## α-cristobalite SiO2(101) surface with a single-silanol density of 4.9 nm⁻², reaction O-AlEt2* + H2O → O-AlEt(OH)* + C2H6 (co-reactant's ligand exchange; following O-H* + AlEt3 → O-AlEt2* + C2H6; the grafted Al is bonded to one O and one OH of the surface), 1.63 nm² supercell
transition-state theory on ωB97M-V//r2SCAN+rVV10 results
remark: r2SCAN+rVV10 missed its lab check on barriers
log10 of the rate of crossing the barrier in s⁻¹ (from the gas at 1 Torr, per free site, 200 °C): 2.0
log10 of the rate of crossing the barrier in s⁻¹ (from the gas at 1 Torr, per free site, 300 °C): 1.9
log10 of the rate of crossing the barrier in s⁻¹ (from the gas at 1 Torr, per free site, 400 °C): 1.8
log10 of the rate constant of crossing the barrier in s⁻¹ (from the adsorbed state, 100 °C): 1.4
log10 of the rate constant of crossing the barrier in s⁻¹ (from the adsorbed state, 200 °C): 3.6
log10 of the rate constant of crossing the barrier in s⁻¹ (from the adsorbed state, 300 °C): 5.1

## Ge(110), with one H on each top Ge atom, etch step (*Ge)(*GeH)2GeH + HBr(g) → (*Ge)(*GeH)GeHBr + *GeH2 (HBr breaking the Ge-Ge chain bond), 1.36 nm² cell
transition-state theory on r2SCAN+rVV10 results
remark: this method missed its lab check on barriers
log10 of the rate of crossing the barrier in s⁻¹ (from the gas at 1 Torr, per free site, 25 °C): -22.5
log10 of the rate of crossing the barrier in s⁻¹ (from the gas at 1 Torr, per free site, 250 °C): -11.4
log10 of the rate of crossing the barrier in s⁻¹ (from the gas at 1 Torr, per free site, 600 °C): -5.4
log10 of the rate constant of crossing the barrier in s⁻¹ (from the adsorbed state, 25 °C): -15.5
log10 of the rate constant of crossing the barrier in s⁻¹ (from the adsorbed state, 250 °C): -3.6